Simulation summary

- LaTiAsO2 (Cmcm): DFT (r2SCAN) average phonon frequency 255 1/cm, Debye temperature from the mean phonon frequency 490 K, largest phonon band gap 17 1/cm, zero-point energy 47.5 meV/atom, c_v at 298 K 0.367 kJ/(kg K)
- copper gold fluoride (CuAuF6) (R-3): DFT (r2SCAN) copper phonon band centre 260 1/cm, gold phonon band centre 155 1/cm, fluorine phonon band centre 278 1/cm
- lithium calcium osmium oxide (LiCa3OsO6) (R-3c): DFT (r2SCAN) lithium phonon band centre 291 1/cm, calcium phonon band centre 219 1/cm, osmium phonon band centre 195 1/cm, oxygen phonon band centre 401 1/cm
- thallium samarium tungsten oxide (TlSmW2O8) (C2/c): DFT (r2SCAN) thallium phonon band centre 50 1/cm, samarium phonon band centre 137 1/cm, tungsten phonon band centre 201 1/cm, oxygen phonon band centre 456 1/cm
- In3O3N (R-3m): DFT (r2SCAN) indium phonon band centre 167 1/cm, oxygen phonon band centre 401 1/cm, nitrogen phonon band centre 547 1/cm
- NdSBr (P21/c): r2SCAN+rVV10 neodymium phonon band centre 113 1/cm, sulfur phonon band centre 238 1/cm, bromine phonon band centre 98 1/cm
- MnSbO4 (Cmmm): r2SCAN+U manganese phonon band centre 275 1/cm, antimony phonon band centre 239 1/cm, oxygen phonon band centre 472 1/cm
- Cu2MnGeS4 (I-42m): DFT (r2SCAN) copper phonon band centre 116 1/cm, manganese phonon band centre 157 1/cm, germanium phonon band centre 201 1/cm, sulfur phonon band centre 270 1/cm
- HfSnO4 (I-4m2): DFT (r2SCAN) hafnium phonon band centre 173 1/cm, tin phonon band centre 218 1/cm, oxygen phonon band centre 454 1/cm
- Na5InS4 (P21/m): DFT (r2SCAN) sodium phonon band centre 157 1/cm, indium phonon band centre 128 1/cm, sulfur phonon band centre 202 1/cm
- barium cadmium germanide (BaCd2Ge2) (I4/mmm): DFT (r2SCAN) barium phonon band centre 79 1/cm, cadmium phonon band centre 88 1/cm, germanium phonon band centre 133 1/cm
- SrAuF4 (I4/mcm): DFT (r2SCAN) strontium phonon band centre 143 1/cm, gold phonon band centre 109 1/cm, fluorine phonon band centre 252 1/cm
- BaCd2P2 (P-3m1): r2SCAN+rVV10 barium phonon band centre 91 1/cm, cadmium phonon band centre 95 1/cm, phosphorus phonon band centre 238 1/cm
- Mn3O4 (I41/amd): r2SCAN+U manganese phonon band centre 250 1/cm, oxygen phonon band centre 434 1/cm
- full-Heusler Ru2TiSi: DFT (r2SCAN) average phonon frequency 247 1/cm, Debye temperature from the mean phonon frequency 473 K, largest phonon band gap 0 1/cm, zero-point energy 45.9 meV/atom, c_v at 298 K 0.317 kJ/(kg K)
- gallium selenide (Ga2Se5) (I4/m): r2SCAN+rVV10 gallium phonon band centre 173 1/cm, selenium phonon band centre 142 1/cm
- nickel germanide (Ni2Ge) (Pnma): DFT (r2SCAN) nickel phonon band centre 178 1/cm, germanium phonon band centre 189 1/cm
- SrBi3 (Pm-3m): r2SCAN+rVV10 strontium phonon band centre 96 1/cm, bismuth phonon band centre 52 1/cm
- In3GeO6 (Cmc21): DFT (r2SCAN) indium phonon band centre 149 1/cm, germanium phonon band centre 276 1/cm, oxygen phonon band centre 388 1/cm
- rubidium terbium cadmium telluride (RbTbCdTe3) (Cmcm): r2SCAN+rVV10 rubidium phonon band centre 65 1/cm, terbium phonon band centre 88 1/cm, cadmium phonon band centre 101 1/cm, tellurium phonon band centre 97 1/cm
- Bi2Ta3S6 (P63/mcm): DFT (r2SCAN) bismuth phonon band centre 64 1/cm, tantalum phonon band centre 145 1/cm, sulfur phonon band centre 311 1/cm
- mercury zinc selenide (HgZnSe2) (Cm): r2SCAN+rVV10 mercury phonon band centre 60 1/cm, zinc phonon band centre 143 1/cm, selenium phonon band centre 154 1/cm
- LaTi(PO4)2 (C2): r2SCAN+U lanthanum phonon band centre 119 1/cm, titanium phonon band centre 294 1/cm, phosphorus phonon band centre 644 1/cm, oxygen phonon band centre 505 1/cm
- C6H4HgN4S2 (C2/c): r2SCAN+rVV10 mercury phonon band centre 64 1/cm, carbon phonon band centre 809 1/cm, nitrogen phonon band centre 608 1/cm, hydrogen phonon band centre 1671 1/cm, sulfur phonon band centre 242 1/cm
- Na2BaAl4Si4O16 (Iba2): DFT (r2SCAN) sodium phonon band centre 173 1/cm, barium phonon band centre 104 1/cm, aluminum phonon band centre 491 1/cm, silicon phonon band centre 601 1/cm, oxygen phonon band centre 508 1/cm
- BaPd (Cmcm): DFT (r2SCAN) barium phonon band centre 74 1/cm, palladium phonon band centre 72 1/cm
- lead selenide (PbSe3) (P21/m): r2SCAN+rVV10 lead phonon band centre 66 1/cm, selenium phonon band centre 124 1/cm
- lanthanum aluminum oxide (La3Al5O12) (Ia-3d): DFT (r2SCAN) lanthanum phonon band centre 153 1/cm, aluminum phonon band centre 427 1/cm, oxygen phonon band centre 455 1/cm
- barium rhodium germanide (BaRhGe3) (I4mm): DFT (r2SCAN) barium phonon band centre 105 1/cm, rhodium phonon band centre 150 1/cm, germanium phonon band centre 138 1/cm
- Cs3B6H12S4Br (P63mc): DFT (r2SCAN) cesium phonon band centre 50 1/cm, boron phonon band centre 624 1/cm, hydrogen phonon band centre 1362 1/cm, sulfur phonon band centre 312 1/cm, bromine phonon band centre 71 1/cm
- BiMn2O2(PO4) (Pnma): r2SCAN+U bismuth phonon band centre 112 1/cm, manganese phonon band centre 194 1/cm, phosphorus phonon band centre 631 1/cm, oxygen phonon band centre 454 1/cm
- antiperovskite Dy3AlC: DFT (r2SCAN) dysprosium phonon band centre 101 1/cm, aluminum phonon band centre 182 1/cm, carbon phonon band centre 433 1/cm